{"compound": "C interstitial near SiO2 on polar-face 4H-SiC", "system": "0.5 Å into 4H-SiC from interface 1 (Si-face (0001), SiO2/4H-SiC), 2 C + 1 Si bonds at q = +2, 1 C + 3 Si bonds at q = -2", "method": "DFT-r2SCAN", "remark": "one site in one model; one charge is only metastable; a lower state of another sort isn't counted; its depth differs with its charge; the same calculation in HSE06 missed its lab check", "defect level (-1/-2) above EV of 4H-SiC [eV]": 2.83}